First-principles data

At the MACE-MPA-0 (machine-learned potential) level, WVHf (space group P4/nmm, #129) shows a compression modulus of 161 GPa.
At the PET-OMat-S (machine-learned potential) level, LaCu3Al2 (space group P6/mmm) shows a compression modulus of 88 GPa.
According to EAM (force field), CoAu3 (space group P4/mmm) (remark: not the ground state) has a compression modulus of 175 GPa.
According to PET-OMAD-S (machine-learned potential), InAg2Ti (space group Fm-3m, #225) has a compression modulus of 109 GPa.
According to PET-MAD-S 1.6 (machine-learned potential), Sr3Ca3Ga4As8 (space group C2) has a compression modulus of 48 GPa.
According to SevenNet-l3i5 (machine-learned potential), CsIF6 (space group R-3m, #166) has a compression modulus of 15 GPa.
According to DFT-PBEsol, TaNb2C3 (space group P-62c) has a compression modulus of 269 GPa.
According to SevenNet-0 (machine-learned potential), TaWTi (space group Amm2) has a compression modulus of 205 GPa.
According to PET-OMAD-S (machine-learned potential), InAu2Cu (space group P4/mmm, #123) has a compression modulus of 124 GPa.
According to DFT-HSE06, MoW2H3 (space group Cmcm) has a compression modulus of 315 GPa.
According to rVV10, AlSiTe3 (space group C2/m) has a compression modulus of 29 GPa.
According to PET-OMat-S (machine-learned potential), AlGa3In4As8 (space group P-4m2, #115) has a compression modulus of 53 GPa.
According to DFT-PBEsol, ZnTi2Mg (space group P4mm, #99) has a compression modulus of 81 GPa.
At the PET-MAD-S 1.6 (machine-learned potential) level, Zr3InB (space group Pm-3m) shows a compression modulus of 118 GPa.
At the Stillinger-Weber (force field) level, Hg5S2Te3 (space group R3m, #160) shows a compression modulus of 49 GPa.
According to DFT-PBEsol, HfPb6O8 (space group Fm-3m, #225) has a compression modulus of 95 GPa.
According to DFT-PBEsol, Zn3CdS3Se (space group P3m1, #156) has a compression modulus of 69 GPa.
At the DFT-HSE06 level, ZrSrP2O8 (space group P-3, #147) shows a compression modulus of 72 GPa.
According to PET-MAD-S 1.6 (machine-learned potential), CuNb (space group Pmmn, #59) (remark: doubtful: it relaxed to a cell whose proportions differ from the given one's by over 8%) has a compression modulus of 155 GPa.
At the DFT-PBEsol level, Al3Cu3Se4S2 (space group Cm, #8) shows a compression modulus of 72 GPa.
At the DFT-PBEsol level, SnInZr4N2 (space group P-6m2, #187) shows a compression modulus of 150 GPa.
At the SevenNet-l3i5 (machine-learned potential) level, Lu6N3S2O (space group C2/m) shows a compression modulus of 141 GPa.
At the DFT (LDA) level, HgRbCsGeSe4 (space group I222, #23) shows a compression modulus of 27 GPa.
At the PET-MAD-S 1.6+D3(BJ) (machine-learned potential) level, IrNaS2 (space group R-3m, #166) shows a compression modulus of 75 GPa.